## V8W (I4/mmm)
MACE-MPA-0 (machine-learned potential) results
formation energy: -0.02 eV per atom

## V3C (Pmmn, #59), (100)-oriented surface, film 10.4 angstroms in thickness
HISS results
calculated E_gap: 0.00 eV

## Pd2CuAl3 (P-3m1)
EAM (force field) results
mean atomic volume: 15.5 Å³/atom

## In4Al3PAs6 (R3m), neutral As vacancy (site 4 of 6), 42-atom cell, from the pure elements
LDA results
remark: doubtful: it includes the strain energy of another functional's geometry
formation energy E_f: 2.34 eV

## ordered CdS0.4Te0.6 (Imm2, #44), (100)-oriented surface, film 4.4 angstroms in thickness
GAM results
ionisation energy: 5.58 eV

## cubic TiS2 (Fd-3m), Ge substituting for Ti, 1 in 16
PBEsol results
calculated energy of the lowest unoccupied state relative to the highest occupied state: 0.000 eV

## α-V2O5 (Pmmn), (100) surface, 3.5 Å film
LDA results
ionisation energy: 7.89 eV

## B19 MoRh
optB88-vdW results
calculated E_gap: 0.00 eV
expt.: MoRh (phase not stated): band gap 0 eV (a metal, no gap)

## LiCeCu2P2 (P-3m1, #164), (11-20)-oriented surface, film 5.9 angstroms in thickness
PBEsol results
E_surf: 1.35 J/m^2

## Y2PdGa2 (C2/m)
r2SCAN+SOC results
near-Fermi-level density of states (DOS, window half-width ≈ 0.4 eV): 0.635 states/eV per atom

## Mg3Hf2ZrNi3 (Amm2)
PBEsol results
mean atomic volume: 16.6 Å³/atom

## La8P4SeS2 (C2/m, #12)
PET-OMat-S (machine-learned potential) results
formation energy: -1.73 eV per atom

## ordered CdSe0.5Te0.5 (Pmc2_1, #26), (110)-oriented surface, film 11.5 angstroms in thickness
HSE06 results
E_surf: 0.24 J/m^2

## molybdenum mononitride (P6_3/mmc, #194), lutetium dopant on a molybdenum site (site 1 of 2), Lu doping level: 6.25%
r²SCAN results
a: 2.863 angstrom
c lattice constant: 11.43 angstrom
mean dopant-site bond length (CN = 6): 2.284 angstrom
relative change in volume per atom: 1.555 %

## ordered W0.1Mo0.9 (P4/mmm, #123), (101)-oriented surface, film 9.2 angstroms in thickness
PBEsol results
E_surf: 3.57 J/m^2

## PdAuNiSn2 (P3m1, #156)
r²SCAN results
mean atomic volume: 18.4 Å³/atom

## TiTa2VC3 (R3m, #160), silicon dopant on a carbon site (next to 3 Ta and 3 V), 1 out of 12
r2SCAN+rVV10 results
remark: doubtful: the average over energy may be far from the value at the Fermi level itself, and can even change the other way
near-Fermi-level density of states (DOS, window half-width ≈ 0.4 eV): 0.516 states/eV per atom

## magnesium germanium phosphide (I-42d, #122)
PBEsol results
calculated maximum bandgap in the neighbourhood of the Fermi energy: 1.293 eV
calculated energy of the lowest unoccupied state relative to the highest occupied state: 1.293 eV
expt.: MgGeP2 (sphalerite, F-43m): band gap 2.0 eV

## Sr3PbTe4 (P4/mmm, #123), neutral interstitial strontium, 32-atom simulation cell, with respect to the elemental phases
r2SCAN-L results
remark: doubtful: it includes the strain energy of another functional's geometry
formation energy E_f: -0.40 eV

## Ag2Cu4BiAsSe8 (Amm2, #38)
PET-OMat-S (machine-learned potential) results
transverse elastic wave velocity in the polycrystal: 1.535 km s⁻¹
Debye temperature ΘD from the average sound velocity: 177.5 K

## Ti5Co6Ni (Immm), (001) surface, 17.8 Å film
PET-OMat-S (machine-learned potential) results
E_surf: 2.08 J/m^2

## VPt4 (I4/m, #87), (100)-oriented surface, film 9.2 angstroms in thickness
PBEsol results
work function Φ: 5.24 eV

## TiCuAl (Amm2), Ag substituting for Cu (site 2 of 3), 1 in 12
PBEsol results
near-Fermi-level density of states (DOS, window half-width ≈ 0.4 eV): 0.835 states/eV per atom
spin polarization near the Fermi level: -3.41 %
net spin magnetic moment per cell: 11.18 Bohr magnetons
highest spin magnetic moment among all atomic sites: 0.902 Bohr magnetons

## SrZnSbF (P4/nmm, #129), neutral oxygen interstitial defect, 32-atom simulation cell, with respect to the elemental phases
HSE06 results
remark: doubtful: it includes the strain energy of another functional's geometry
formation energy E_f: -1.52 eV

## NiCuS4, phosphorus dopant on a sulfur site (site 2 of 2) in a sheet, 1 out of 24
r2SCAN+rVV10 results
near-Fermi-level density of states (DOS, window half-width ≈ 0.4 eV): 0.350 states/eV per atom

## K2Na2ThO4 (C2/m, #12), barium dopant on a potassium site, 1 out of 6
r2SCAN+D4 results
substitution energy: -0.91 eV

## LaHfSbO6 (P312, #149), (11-20)-oriented surface, film 8.1 angstroms in thickness
r²SCAN results
calculated minimum direct energy gap: 3.083 eV

## RuRhNiAl3 (P4mm), Cd substituting for Al (next to 6 Al, 4 Ni and 4 Ru), 1 in 12
HSE06 results
near-Fermi-level density of states (DOS, window half-width ≈ 0.4 eV): 0.213 states/eV per atom

## InGa3PAs3 (P3m1, #156)
HSE06 results
calculated maximum bandgap in the neighbourhood of the Fermi energy: 0.834 eV
calculated energy of the lowest unoccupied state relative to the highest occupied state: 0.834 eV

## CaPt2B2C (I4/mmm), neutral C-on-B antisite, 30-atom cell
r²SCAN results
average outward displacement of the defect's nearest neighbors: 0.073 angstrom
largest host-atom relaxation distance: 0.109 angstrom

## Sc2Zr2Ag (I4/mmm, #139), neutral scandium antisite on the zirconium site, supercell of 25 atoms
r²SCAN results
near-Fermi-level density of states (DOS, window half-width ≈ 0.4 eV): 1.188 states/eV per atom

## FrYO2 (P6_3/mmc, #194)
r2SCAN+D3(BJ) results
mean atomic volume: 19.0 Å³/atom